Calculated properties

PBE predicts that InAlPSb [P3m1] (+2% biaxial strain in the (10-10) plane) has a calculated electronic band gap of 0.00 eV. HSE06 predicts that AgScTe$_2$ [P-4m2] (external pressure of 1 GPa) has a calculated electronic band gap of 2.16 eV. GW (G₀W₀@PBE) gives zinc blende cadmium monosulfide [F-43m] a calculated electronic band gap of 2.11 eV. Experiment gives it a band gap of 2.5 eV (cubic, 298 K). HSE06@PBE predicts that La$_2$YAl$_3$O$_9$ [Cmmm] (+2.4% biaxial strain parallel to (001)) has a calculated electronic band gap of 4.58 eV.